{"compound": "elementary step AlClI2* + * → AlI2* + Cl* on θ-CuAl2(001) with Al termination", "method": "rev-vdW-DF2", "Al-Cl distance in the transition state (breaking bond) [Å]": 3.10, "magnitude of the transition state's imaginary frequency (rigid slab) [cm-1]": 69, "net Bader charge on the adsorbate in the transition state [e]": -1.39, "zero-point correction to the forward barrier [eV]": -0.01}